Calculated properties

At the PBE0-D3(BJ)/SMD//B3LYP-D4 level, the Si-O acid hydrolysis step in wet etching of Ga silicate with aqueous H3O⁺ (cluster model SiF3-OGa(OH)2(H2O)) (3 extra explicit H2O, [etchant] = 1 M, associative pathway) (remark: this method missed its lab check; in ωB97M-V/SMD it lies below a neighboring minimum, so is no barrier from that side; includes the metal's uptake of water; the metal may hold too few waters; forms with a further bridge, which can be much lower, were left out) shows a ΔG of TS2 vs. separated reactants (H transfer, 25 °C) of 13.7 kJ mol⁻¹. At the r2SCAN+rVV10 level, an isolated slab with 8 metal-atom layers built from bulk ferroelectric Pca21 HfO2 in the (011) orientation (polar axis along c, 1 H2O adsorbed on each surface per 37 Å² cell) (remark: not checked against measurements; includes the effect of the field from its faces' net charge; it may have no barrier to the lower form; only metastable) shows a ΔE above the lowest-energy configuration found for the same film of 31 meV per cation. At the ωB97X-D3(BJ) level, the homogeneous gas reaction in which Ru(PF3)4 oxidatively adds CH4 to afford RuH(CH3)(PF3)4 shows a ΔSr(T = 298 K, P = 1 bar) of -156.1 J/(mol K) and a ΔZPVE from reactants to products of 3.1 kJ mol⁻¹. According to DFT-r2SCAN, an O atom (bonded to 4 In; 3.27 Å from the defect) at an O vacancy holding one H (charge -1; as H on metal; the missing O was bonded to 4 In; nearest metals In at 1.7 Å, In at 2.3 Å, In at 2.4 Å, In at 2.7 Å and In at 3.2 Å) in amorphous indium gallium oxide with an atomic In:Ga ratio of 3:1 (remark: such values missed their lab check; a learned potential made the glass; it may ionize in a larger cell; metals trap two of the electrons, and in HSE06 such forms are almost never as stable as charge +1) has an electric quadrupole coupling constant C_Q of the O-17 nucleus of 2.60 MHz and an asymmetry parameter η of the electric field gradient tensor of 0.42. According to ωB97M-V//r2SCAN+rVV10, the ligand transfer F* + Al(C2H5)3 → C2H5* + AlF(C2H5)2, which hands C2H5 to a top Al atom (originally bonded to 6 F) on sixfold-coordinated site on the α-AlF3 (01-12) surface (in-plane supercell area: 1.92 nm2) (remark: not checked against measurements) has an adsorption energy of the reactant in the initial state, negative when bound of -1.92 eV, an E(adsorbed products) − E(separated reactants) of -1.50 eV and a reaction energy from the separated reactants to the separated products, in the surface's lowest form found of -0.11 eV. According to r2SCAN+rVV10, acetic acid adsorbed on β-Si3N4(0001) with 6.0 Si-H and 6.0 NH per nm² (intact molecule, surface coverage 0.67 nm^-2) has a smallest H-acceptor separation among surface-donated N-H···O hydrogen bonds of 2.20 Å, a maximum change in C–O bond length upon adsorption of -0.016 Å, a maximum change in O–H bond length upon adsorption of 0.012 Å and a largest change in C–C bond distance upon adsorption of -0.003 Å. According to r2SCAN+rVV10 on rev-vdW-DF2 geometries, an ordered monolayer of the carboxylic acid C12H24O2 (R-COOH → RCOO* + ½ H2, R = undecyl) on clean Pt(111) (coverage 5 molecules nm⁻², 1 per surface cell) (remark: not checked against measurements) has an energy change per molecule on reaction of the gas with the uncoated surface (negative if energy is released) of -1.25 eV and a work function of the bare surface of 5.84 eV. At the PBEsol ΔSCF on r2SCAN+rVV10 geometries level, an O atom (in a molecule with no bond to the surface; bonded to C; accepting 2 H bonds from O) of intact adsorbed acetic acid on hydroxylated α-quartz SiO2(0001) (9.7 geminal OH/nm²) (surface coverage 0.70 nm⁻²) (remark: not checked against measurements) shows an O 1s core-electron binding energy shift (ΔCEBE) relative to O bound to C in an isolated AcOH molecule of 0.39 eV. According to HSE06 at r2SCAN's lattice, the nitrogen–nitrogen complex (NO–NO) in bixbyite indium oxide [No. 206] (charge +1, C2 symmetry, local vibrational mode: the only one, mainly a stretch of N-N) (remark: its lab check passed, but had no case like this) has a wave number within the harmonic approximation of 1075 1/cm. At the DFT-r2SCAN level, a Zn atom (bonded to 4 O; 3.89 Å from the defect) at an O vacancy holding one H (charge -1; as H on metal; the missing O was bonded to 2 Ga and 1 Zn; nearest metals Ga at 1.6 Å, Zn at 1.8 Å, Ga at 3.1 Å, Zn at 3.4 Å and Ga at 3.5 Å) in amorphous gallium zinc oxide with an atomic Ga:Zn ratio of 2:1 (remark: such values missed their lab check; a learned potential made the glass; metals trap two of the electrons) shows a C_Q(⁶⁷Zn) of 16.6 MHz and an asymmetry parameter η of the electric field gradient tensor of 0.35. According to DFT-PBEsol, the chlorine–vacancy complex (ClSe–VSe) in 2H-tungsten diselenide (2H polytype, at the measured lattice, charge +1, C3v symmetry, local vibrational mode: the only one) (remark: may lie within the host's longitudinal optical band) has a wave number within the harmonic approximation of 328 1/cm. According to transition-state theory on rev-vdW-DF2//r2SCAN+rVV10, the reaction O-H* + GaMe3 → O-GaMe2* + CH4 (first ligand exchange) on hydroxylated wurtzite ZnO(10-10), with 3.0 terminal OH, 3.0 bridging OH and 3.0 H2O per nm² (1.34 nm² cell) (remark: r2SCAN+rVV10 missed its lab check on barriers) has a log10 of the surface reaction rate constant in s⁻¹, starting from the adsorbed state, at 300 °C of 8.3 and a log10 of the surface reaction rate constant in s⁻¹, starting from the adsorbed state, at 400 °C of 9.0.